3C-SiC in F-43m was studied in MEAM (force field), where its E − E(Imm2) equals -532.1 meV/atom.